Simulation summary

Cu2CdSnS2Se2 [C2] (ε_biax = +1.5% in the (001) plane) was studied in PBEsol (remark: without LO-TO splitting), where its highest zone-center phonon frequency equals 309 cm-1.